{"compound": "film of cubic AlAs(110) on orthorhombic TaVO5(100)", "method": "r2SCAN+rVV10 with HSE06 band edges", "valence band step from the substrate to the film [eV]": 3.10, "conduction band step from the substrate to the film [eV]": 1.58}
{"compound": "film of cubic MnSe(100) on tetragonal CuAlSe2(110)", "method": "r2SCAN+rVV10 with HSE06 band edges", "valence band step from the substrate to the film [eV]": -0.00239, "conduction band step from the substrate to the film [eV]": -0.115}
{"compound": "film of cubic Si(110) on orthorhombic Sc2S3(001)", "method": "r2SCAN+rVV10 with HSE06 band edges", "valence band step from the substrate to the film [eV]": 1.49, "conduction band step from the substrate to the film [eV]": 0.676}
{"compound": "film of SnSe(100) [Pnma] on cubic GaAs(111)A, lattice match 2", "method": "r2SCAN+rVV10 with HSE06 band edges", "valence band step from the substrate to the film [eV]": -0.0739, "conduction band step from the substrate to the film [eV]": -0.397}
{"compound": "film of cubic CsPbBr3(100) on 2H delafossite AgAlO2(10-10)", "method": "r2SCAN+rVV10 with HSE06 band edges", "valence band step from the substrate to the film [eV]": 1.30, "conduction band step from the substrate to the film [eV]": -0.552}
{"compound": "film of SiO2(101) [P4_12_12] on rhombohedral Al2O3(0001), lattice match 2", "method": "r2SCAN+rVV10 with HSE06 band edges", "valence band step from the substrate to the film [eV]": -0.538, "conduction band step from the substrate to the film [eV]": -1.18}
{"compound": "I41/amd ThCl4(001) on F-43m YNiSb(100)", "method": "r2SCAN+rVV10 with HSE06 band edges", "valence band step from the substrate to the film [eV]": -4.36, "conduction band step from the substrate to the film [eV]": 0.321}
{"compound": "I-42d CuAlSe2(103) on Fm-3m Rb2Se(111), fit 2", "method": "r2SCAN+rVV10 with HSE06 band edges", "valence band step from the substrate to the film [eV]": -1.38, "conduction band step from the substrate to the film [eV]": -1.70}
{"compound": "F-43m AlP(100) on Pm-3m SrTiO3(100), fit 3", "method": "r2SCAN+rVV10 with HSE06 band edges", "valence band step from the substrate to the film [eV]": 2.28, "conduction band step from the substrate to the film [eV]": 1.21}
{"compound": "Pmc21 AlInN2(100) [wurtzite (11-20)] on P-3m1 CaZn2As2(10-11)", "method": "r2SCAN+rVV10 with HSE06 band edges", "valence band step from the substrate to the film [eV]": -1.96, "conduction band step from the substrate to the film [eV]": -0.659}
{"compound": "film of cubic GaP(100) on tetragonal AlInAs2(001) [zincblende (100)]", "method": "r2SCAN+rVV10 with HSE06 band edges", "valence band step from the substrate to the film [eV]": -0.0276, "conduction band step from the substrate to the film [eV]": 0.787}
{"compound": "film of thortveitite-type In2Si2O7(010) on tetragonal BaSe3(100)", "method": "r2SCAN+rVV10 with HSE06 band edges", "valence band step from the substrate to the film [eV]": -2.96, "conduction band step from the substrate to the film [eV]": -0.0342}